[r²SCAN on r²SCAN+rVV10 geometries] α-cristobalite SiO2(101) with 4.9 single silanols per nm², adsorbed product of the step O-InMe2* + O3 → O-InMe(CH2-OOOH)* (earlier: InMe3 binds at O-H and loses Me as CH4), coverage 0.61 per nm² (remark: the product may have lower forms): ΔVL on adsorption with respect to the adsorbate-free substrate = -0.16 eV
[r²SCAN on r²SCAN+rVV10 geometries] hydroxyl-covered (0001) face of alpha-Al2O3 bearing 15.3 bridged OH groups per square nanometre, adsorbed product of the step O-H* + WF6 → O-WF5* + HF, 0.73 nm⁻² coverage (remark: the product may have lower forms): ΔVL on adsorption with respect to the adsorbate-free substrate = 1.42 eV
[r²SCAN on r²SCAN+rVV10 geometries] silicon (100) surface in the 2×1 reconstruction with one fluorine atom bonded to each dimer atom, reacted F2 (split into 2 × F (on Si)), 0.85 nm⁻² coverage (remark: other products may be lower): ΔVL on adsorption with respect to the adsorbate-free substrate = 0.01 eV
[r²SCAN on r²SCAN+rVV10 geometries] hydroxylated monoclinic HfO2(-111) surface (2.3 terminal OH/nm², 2.3 bridging OH/nm²), reacted Ta(NMe2)5 (turned into C10H31N5Ta (with H from the slab, on Hf and O)), 0.76 nm⁻² coverage (remark: other products may be lower): ΔVL on adsorption with respect to the adsorbate-free substrate = -0.54 eV